{"formula": "InN", "sg": "F-43m", "case": "(110) surface, 5.3 Å film", "xc": "DFT (PBEsol)", "CBM depth below vacuum [eV]": 4.6, "experiment": "InN (P63mc): electron affinity = 5.8 eV"}
{"formula": "BiSbSeTe2", "sg": "R3m", "case": "sheet, number of layers: 1", "xc": "HSE06@PBE", "remark": "doubtful", "CBM depth below vacuum [eV]": 4.2}
{"formula": "SnSb2STe3", "sg": "Cm", "xc": "rVV10", "cell volume per atom [Å3/atom]": 32}
{"formula": "BiMg2N4Sb", "sg": "I-4m2", "xc": "r2SCAN meta-GGA", "calculated energy band gap [eV]": 0.0}
{"formula": "F6K2Pt (10-10)", "sg": "P-3m1", "case": "5.1 Å thick film", "xc": "HSE06@PBE", "calculated E_g^dir [eV]": 4.568}
{"formula": "GeSnTe2 (11-20)", "sg": "C2/m", "case": "4.3 Å thick film", "xc": "DFT-LDA", "remark": "doubtful: it includes the strain energy of another functional's geometry", "surface energy σ [J/m2]": 0.4}
{"formula": "Hf2S6Sn", "sg": "C2/m", "case": "sheet, thickness of 2 layers", "xc": "rev-vdW-DF2", "electron band mass [m₀]": 0.47}
{"formula": "Au4Lu3ScSn4", "sg": "P-43m", "xc": "HSE06 hybrid DFT", "remark": "doubtful: it includes the strain energy of another functional's geometry", "energy relative to the composition-weighted average of ScAuSn and LuAuSn in their F-43m forms [meV atom⁻¹]": 0.658}
{"formula": "Na2Sb2Se3Te", "sg": "Pm", "xc": "MACE-MPA-0+D3(BJ) (machine-learned potential)", "bulk modulus K [GPa]": 37}
{"formula": "O4PaY (110)", "sg": "I41/amd", "case": "5.7 Å thick film", "xc": "r2SCAN0", "calculated energy band gap [eV]": 5.3}
{"formula": "Hg4SSe2Te3Zn2", "sg": "Pm", "xc": "Stillinger-Weber (force field)", "arithmetic mean of the Voigt and Reuss shear moduli [GPa]": 18.01, "Young's modulus E in the Hill approximation [GPa]": 48.49, "highest Gamma-point phonon wavenumber of the calculated cell [1/cm]": 395.3, "energy relative to the composition-weighted average of Hg4Zn2Se3Te3 and Hg4Zn2S3Te3 in their Pm forms [meV atom⁻¹]": 0.424}
{"formula": "4H-CSi", "sg": "P63mc", "case": "neutral vacant C site (VC) (site 1 of 2), supercell size: 72 atoms", "xc": "r2SCAN meta-GGA", "average nearest-neighbor outward relaxation at the defect site [Å]": -0.011, "displacement d_max of the most displaced host atom [Å]": 0.042}